Calculated properties

Compound  Symmetry  System  Functional  Remark  Result
cubic zirconium carbide ZrC  Fm-3m, cubic  Sc_Zr center, rich limits set by the pure elements or spontaneous vacancies, ignoring other compounds  RPBE on r2SCAN geometries  not checked against measurements  solution energy of Sc under Zr-rich conditions, relative to bulk Sc 0.02 eV; solution energy of Sc under C-rich conditions, relative to bulk Sc -0.86 eV
one In atom on suspended graphene with a C mono-vacancy under 2% tensile biaxial strain  -  -  r2SCAN+rVV10  not checked against measurements; assumes that the spin changes freely  through-sheet diffusion barrier from where the atom lands 2.92 eV
V substituting for Ru in amorphous Ru80P20  -  mean over sites  PBEsol on r2SCAN geometries  the same calculation in r2SCAN missed its lab check; a learned potential made the glass; sites were chosen for an easy hop of the host's atom  relative activation energy for vacancy hopping vs Ru (barrier difference less binding) -0.27 eV
cubic Sc2O3  Ia-3  N on O's site, net spin 1 μB at charge 0 and 0 μB at charge -1  DFT-HSE06  from an extrapolated curve; such barriers missed their lab check, and real ones can be far lower  classical hole trapping barrier from configuration-coordinate potential energy curves, defect charge -1 before capture 0.31 eV
amorphous 2:3:1 indium-gallium-zinc oxide  -  In atom (bonded to 5 O; 3.24 Å from the defect) at an O vacancy holding one H (charge +1; as H on metal; the missing O was bonded to 1 In, 1 Ga and 1 Zn; nearest metals In at 1.7 Å, Zn at 2.1 Å, Ga at 2.4 Å, In at 3.2 Å and In at 3.4 Å)  DFT-r2SCAN  not checked against measurements; a learned potential made the glass; includes a lasting rearrangement of the glass; without the cell's charged background, about 0.2 eV higher per unit of positive charge; with the core hole its sign may differ  initial-state chemical shift of the In 1s binding energy from its mean in the defect-free film 0.09 eV; change in the atom's initial-state In 1s binding energy on introducing the defect -0.07 eV
amorphous Ga-Zn oxide (Ga:Zn = 2:1)  -  24 Zn atoms, defect-free, quenched sample 3  r2SCAN with semicore states  such values missed their lab check; a learned potential made the glass  mean absolute ⁶⁷Zn NQCC (C_Q) over all Zn nuclei 24.3 MHz; mean abs(C_Q) of ⁶⁷Zn (16 sites, Zn–O CN = 4) 24.9 MHz; mean abs(C_Q) of ⁶⁷Zn (5 sites, Zn–O CN = 5) 20.2 MHz
(101)-oriented alpha-cristobalite SiO2 with 4.9 Q3 Si-OH surface sites per nm²  -  band of the Si-O stretch of OH bonded to Si (mixed with the motion of the slab's own bonds; bend of OH bonded to Si; 2 modes per cell) at the reacting site before the step O-SiMe3* + GaMe3 → O-GaMe2* + SiMe4 (earlier: SiMe3(NMe2) binds at O-H and loses NMe2 as HNMe2), 1.6 nm² cell  DFT-PBEsol  not checked against measurements  infrared band strength per cell for out-of-plane polarisation 2.8 km/mol
an O vacancy near the interface of amorphous SiO2 on β-Ga2O3(-201)  -  2.9 Å into the β-Ga2O3 from interface 1, at a site bonded to 4 Ga  TASK  one site in one model; not converged with the cell's size; the same calculation in HSE06 missed its lab check  effective U for charge state +1 -1.01 eV; effective U for charge state -1 -1.15 eV
cubic La2O3  Ia-3  interstitial Ru  DFT-HSE06  a lower state may be missing; less sure for a partly filled d or f shell; r2SCAN misplaces the host's 4f levels; the host's gap may be too narrow; this method missed its lab check  (4+/3+) transition level above the valence band 1.12 eV; (4+/3+) transition level below the conduction band 3.82 eV; (3+/2+) triple donor level above the valence band 1.81 eV; (3+/2+) triple donor level below the conduction band 3.13 eV; (2+/+) double donor level above the valence band 3.31 eV; (2+/+) double donor level below the conduction band 1.64 eV
reaction Ru(Me-amd)(CO)2* → Ru(CO)2* + Me-amd* on Al/Ru-terminated RuAl(110)  -  Me-amd: N,N'-dimethylacetamidinate  harmonic transition-state theory on RPBE//rev-vdW-DF2  only an estimate, as no saddle converged  log₁₀ of the forward rate constant kf (s⁻¹) at 200 °C 4.8; log₁₀ of the forward rate constant kf (s⁻¹) at 300 °C 6.2; log₁₀ of the forward rate constant kf (s⁻¹) at 400 °C 7.2; log10 of the backward rate constant in site⁻¹ s⁻¹ at 300 °C and unit coverages 5.9
amorphous In-Zn-O with In:Zn = 1:1  -  O atom (bonded to 1 In and 3 Zn; 3.06 Å from the defect) at an O vacancy (charge 0; the missing O was bonded to 3 In; nearest metals In at 2.0 Å, In at 2.3 Å, In at 2.6 Å, Zn at 3.2 Å and Zn at 3.3 Å)  HSE06 on r2SCAN geometries  such values missed their lab check; a learned potential made the glass; it may ionize in a larger cell  C_Q(¹⁷O) -2.55 MHz
zinc-blende GaAs  F-43m  B on Ga's site next to Sn on Ga's site, charge +1  DFT-r2SCAN  such values missed their lab check, which had only other elements; one k-point can split like atoms by about 0.3 eV  initial-state chemical shift of the gallium 2p binding energy for one atom 3.4 Å from the centre of the defect, referenced to the perfect lattice 0.32 eV; initial-state EB(defective) − EB(pristine) for Ga 2p, averaged over 2 atoms 4.4 Å from the defect center 0.25 eV; initial-state EB(defective) − EB(pristine) for Ga 2p, averaged over 4 atoms 5.2 Å from the defect center 0.21 eV; initial-state chemical shift of the gallium 2p binding energy for one atom 5.9 Å from the centre of the defect, referenced to the perfect lattice 0.19 eV
nitrogen on the oxygen site near the interface of a-Al2O3 on a-InGa3Zn2O8  -  1.1 Å into the amorphous InGa3Zn2O8 from interface 1, at a site bonded to 2 Ga + 1 In  DFT-HSE06  one site in one model; a metastable level; this method missed its lab check  defect level (0/-1) above EV of a-InGa3Zn2O8 1.60 eV; trap depth below the conduction band of amorphous InGa3Zn2O8, 0/-1 transition 1.26 eV; defect level (0/-1) above EV of a-Al2O3 1.35 eV; trap depth below the conduction band of amorphous Al2O3, 0/-1 transition 4.09 eV
bare, unpassivated (001) surface of the monoclinic polymorph of HfO2  -  Cl atom (in ClF; bonded to F, and to O of the surface) of reacted ClF3 (split into ClF (on O) and 2 × F (on Hf)), coverage 0.95 per nm²  HSE06 ΔSCF on r2SCAN+rVV10 geometries  not checked against measurements; the surface is metastable, as it has a lower form; other products may be lower; less sure, as electrons probably drifted into a level that the hole pulls down  XPS chemical shift of Cl 2p3/2 vs. Cl bonded to 3 F in ClF3(g) -3.32 eV
gaseous BiF5  -  name: bismuth pentafluoride  binary-encounter-Bethe (BEB) theory on Hartree-Fock orbitals with an ωB97M-V threshold  this method missed its lab check  maximum total EI cross section 7.47 Å²
amorphous In-Ga-O with In:Ga = 1:5  -  O atom (bonded to 1 In and 2 Ga; 3.67 Å from the defect) at interstitial H (charge -1; as a hydroxyl; nearest metals Ga at 2.5 Å, Ga at 2.5 Å, Ga at 2.6 Å, Ga at 2.6 Å and Ga at 3.0 Å)  DFT-r2SCAN  not checked against measurements; a learned potential made the glass; metals trap two of the electrons, and in HSE06 such forms are almost never as stable as charge +1; without the cell's charged background, about 0.2 eV higher per unit of positive charge; with the core hole its sign may differ  initial-state chemical shift of the O 1s binding energy from its mean in the defect-free film -0.77 eV; change in the atom's initial-state O 1s binding energy on introducing the defect 0.08 eV